Calculated properties

ordered Hf₀.₅Zr₀.₅O₂ (Pc), point defect Sb_Hf, polar orthorhombic phase, Hf and Zr in alternate (001) planes, charge 0, spin 1/2, about C1 symmetry, nucleus: Sb with 6 O at 2.02 to 2.33 Å, part of the defect and with the most spin
functional: PBEsol on HSE06 geometries
remark: this charge is never the stable one
¹²¹Sb nuclear quadrupole coupling constant: -69.4 MHz
N↑ − N↓ in the atom's Voronoi cell: 0.296 electrons